Simulation summary

At the r2SCAN on HSE06 geometries level, a P-on-Si substitution neighboring a F interstitial defect in 4H-SiC (4H polytype, charge +1, spin 1/2, on the quasi-cubic site of Si, about C1 symmetry, nucleus: C with 4 Si at 1.87 to 1.89 Å, 2.68 Å from the atom with the most spin) (remark: this charge is never the stable one; in a test radical the isotropic part was over 25% off the all-electron value) shows an A$_{iso}$(¹³C) of 41.6 MHz and an axial component b of the carbon-13 hyperfine tensor (A∥ = a + 2b) of 6.31 MHz.